1. ZnO (wurtzite), Sc content 8.33% of cation sites, compensating cation vacancies 4.17% of cation sites, stress-free, one quasi-random Zn42Sc4O48 cell, single domain: PBEsol (remark: not checked against measurements) piezoelectric constant e31 -0.39 C/m², piezoelectric constant e15 -0.39 C/m², piezoelectric constant e31,f of a clamped film -2.72 C/m²
2. polar o-HfO2 co-doped on the cation sublattice with Ba (3.12%) and Mo (3.12%), stress-free, one quasi-random Hf30BaMoO64 cell, single domain, axis 1 the long one and 3 along the polarization as counted from fluorite: r2SCAN+rVV10 (remark: not checked against measurements) piezoelectric constant e31 -2.52 C/m², piezoelectric constant e32 -1.63 C/m², piezoelectric constant e15 -0.30 C/m², piezoelectric constant e24 0.73 C/m²
3. polar orthorhombic (Pca21) ZrO2 with Y on 12.5% of the cation sites and compensating vacancies on 3.12% of the O sites, (001) film at -2% biaxial strain, one quasi-random Zr28Y4O62 cell, single domain, axis 1 the long one and 3 along the polarization as counted from fluorite: r2SCAN (remark: not checked against measurements; a more distorted form of the stress-free polar phase is lower; linear only in small strains) piezoelectric constant e31 1.54 C/m², piezoelectric constant e32 -1.56 C/m², piezoelectric constant e15 0.23 C/m², piezoelectric constant e24 1.01 C/m²